Calculated properties

trigonal Cd₅ZnS₄Te₂ [#156] by HISS => volume per atom 27 A^3/atom
tetragonal NaLi₂AgI₄ [#121] by optB88-vdW => volume per atom 37 A^3/atom
trigonal Hf₃Pt₂ [#164] by HSE06 => volume per atom 21 A^3/atom
orthorhombic CrAu₅ [#65] by r2SCAN => volume per atom 17 A^3/atom
tetragonal RuCuAl [#107] by optB86b-vdW => volume per atom 13 A^3/atom
TaCu2Al3 [P4/mmm] by PBEsol => volume per atom 14 A^3/atom
cubic BaSrAgBi [#216] by PET-OMAD-S (machine-learned potential) => volume per atom 33 A^3/atom
cubic Fe₂AlSi [#225] by r2SCAN => volume per atom 11 A^3/atom